crystal & symmetry & theory & result \\
\hline
BaSrMg2Bi4 & I4mm & r2SCAN+rVV10 & bare intraband plasma frequency ħω_p 3.80 eV; smallest principal value of unscreened ħω_p 0.26 eV; lowest plasmon energy ħω_pl 1.68 eV; optical transparency window width ΔE above the plasmon 0.00 eV; solar absorptivity of the opaque material 53 %; light transmittance τ$_{v}$ of a 10 nm layer 51 % \\
YAu$_{2}$Ga$_{3}$ & C2/m & r²SCAN & bare intraband plasma frequency ħω_p 4.43 eV; smallest principal value of unscreened ħω_p 3.26 eV; lowest plasmon energy ħω_pl 13.54 eV; Q$_{LSP}$ (−ε′/ε″) at 633 nm 0.04; solar absorptivity of the opaque material 37 %; light transmittance τ$_{v}$ of a 10 nm layer 18 % \\
La$_{2}$MnGa$_{6}$ & Fm$\bar{3}$m & r²SCAN & bare intraband plasma frequency ħω_p 4.20 eV; lowest plasmon energy ħω_pl 13.57 eV; Q$_{LSP}$ (−ε′/ε″) at 633 nm 0.08; solar absorptivity of the opaque material 41 %; light transmittance τ$_{v}$ of a 10 nm layer 21 %; interband ε$_{2}$ averaged over 800–2500 nm 32 \\
Ta$_{5}$Nb$_{7}$ & Cmmm & r²SCAN & bare intraband plasma frequency ħω_p 7.55 eV; smallest principal value of unscreened ħω_p 6.75 eV; lowest plasmon energy ħω_pl 13.59 eV; Q$_{LSP}$ (−ε′/ε″) at 633 nm 0.21; solar absorptivity of the opaque material 31 %; light transmittance τ$_{v}$ of a 10 nm layer 30 % \\
MgIn$_{2}$Ga$_{4}$ & Cmmm & r²SCAN & bare intraband plasma frequency ħω_p 8.42 eV; smallest principal value of unscreened ħω_p 7.10 eV; lowest plasmon energy ħω_pl 12.54 eV; Q$_{LSP}$ (−ε′/ε″) at 633 nm 1.7; solar absorptivity of the opaque material 13 %; light transmittance τ$_{v}$ of a 10 nm layer 11 % \\
NaIrIn$_{3}$ & Cmmm & r²SCAN & bare intraband plasma frequency ħω_p 3.99 eV; smallest principal value of unscreened ħω_p 3.27 eV; lowest plasmon energy ħω_pl 12.37 eV; solar absorptivity of the opaque material 42 %; light transmittance τ$_{v}$ of a 10 nm layer 23 %; energy width ΔE of the hyperbolic window 0.00 eV \\
HfZrGa$_{2}$ & Amm2 & r²SCAN & bare intraband plasma frequency ħω_p 4.21 eV; smallest principal value of unscreened ħω_p 3.01 eV; lowest plasmon energy ħω_pl 15.60 eV; solar absorptivity of the opaque material 49 %; light transmittance τ$_{v}$ of a 10 nm layer 35 %; energy width ΔE of the hyperbolic window 0.00 eV \\
Ca2IrCu3 & R-3m & r²SCAN & bare intraband plasma frequency ħω_p 3.81 eV; smallest principal value of unscreened ħω_p 3.65 eV; lowest plasmon energy ħω_pl 6.62 eV; Q$_{LSP}$ (−ε′/ε″) at 633 nm 0.16; solar absorptivity of the opaque material 40 %; light transmittance τ$_{v}$ of a 10 nm layer 22 % \\
Mo$_{3}$B$_{2}$ & Immm & r²SCAN & bare intraband plasma frequency ħω_p 4.82 eV; smallest principal value of unscreened ħω_p 4.29 eV; solar absorptivity of the opaque material 38 %; light transmittance τ$_{v}$ of a 10 nm layer 19 %; energy width ΔE of the hyperbolic window 0.00 eV; interband ε$_{2}$ averaged over 800–2500 nm 48 \\
SrPt$_{2}$GaSn & P2$_{1}$/m & r²SCAN & bare intraband plasma frequency ħω_p 4.26 eV; smallest principal value of unscreened ħω_p 3.57 eV; lowest plasmon energy ħω_pl 12.46 eV; Q$_{LSP}$ (−ε′/ε″) at 633 nm 0.60; solar absorptivity of the opaque material 36 %; light transmittance τ$_{v}$ of a 10 nm layer 32 % \\
hexagonal WN & P$\bar{6}$m2 & r²SCAN & bare intraband plasma frequency ħω_p 8.49 eV; smallest principal value of unscreened ħω_p 8.37 eV; lowest plasmon energy ħω_pl 15.24 eV; Q$_{LSP}$ (−ε′/ε″) at 633 nm 2.8; solar absorptivity of the opaque material 25 %; light transmittance τ$_{v}$ of a 10 nm layer 53 % \\
Ca$_{5}$Au$_{2}$Ga$_{2}$ & Cmce & r²SCAN & bare intraband plasma frequency ħω_p 2.64 eV; smallest principal value of unscreened ħω_p 2.49 eV; lowest plasmon energy ħω_pl 3.59 eV; optical transparency window width ΔE above the plasmon 0.00 eV; Q$_{LSP}$ (−ε′/ε″) at 633 nm 0.49; solar absorptivity of the opaque material 39 % \\